{"formula": "gaseous Zr(SiH3)(NMe2)3⁻", "case": "doublet, anion of: tris(dimethylamido)(silyl)zirconium", "xc": "ωB97X-D3(BJ)", "Zr–Si distance [Å]": 2.738, "shortest center-to-ligand Zr-N distance [Å]": 2.092, "max. central atom-ligand distance d(Zr-N) [Å]": 2.108, "smallest N–Zr–N valence angle [degrees]": 106, "θ_max(N–Zr–N) [degrees]": 115, "smallest ∠(N–Zr–Si) [degrees]": 101}